First-principles data

HSE06 on r2SCAN+rVV10 geometries run on monolayer SnSe2 on a polar monolayer of α-In2Se3-type In2S3, 1×1 on 1×1 cells, the polar layer strained to fit, the polar layer's dipole away from SnSe2, which lies on its sixfold side (remark: not checked against measurements) finished: E_VBM(SnSe₂) − E_vac(below the polar layer) = -4.855 eV, CBO (SnSe₂ CBM minus polar-layer CBM) = 0.466 eV, E_CBM(SnSe₂) − E_vac(below the polar layer) = -3.368 eV